DFT results

According to r²SCAN+rVV10, TiTaO4 (Cmmm) has a magnetic moment of 0.14 μ_B/atom.
At the HSEsol level, AgCuIn2Te4 (I-4, no. 82) shows a calculated smallest valence-to-conduction band separation at the same k-point of 0.99 eV, a density of 6.09 g/cc and a decomposition energy (negative if stable) of 3 meV/atom.
According to r²SCAN, Ca2Au2Ge (C2/c, no. 15) has a bulk modulus B_0 of 65 GPa.
According to r²SCAN+rVV10, ordered Na0.5Li0.5GaTe2 (I-4, no. 82) has a magnetic moment of 0.00 μ_B/atom.